{"formula": "TbTaO4", "sg": "C2/c", "xc": "r²SCAN", "remark": "without LO-TO splitting", "highest Γ-point phonon frequency [1/cm]": 821}
{"formula": "ZnBeS2", "sg": "Pmn21", "xc": "r²SCAN", "remark": "without LO-TO splitting", "highest Γ-point phonon frequency [1/cm]": 584}
{"formula": "BaSr2As2", "sg": "P-3m1", "xc": "r2SCAN+rVV10", "remark": "without LO-TO splitting", "highest Γ-point phonon frequency [1/cm]": 161}
{"formula": "BaP3", "sg": "P21/c", "xc": "r2SCAN+rVV10", "remark": "without LO-TO splitting", "highest Γ-point phonon frequency [1/cm]": 462}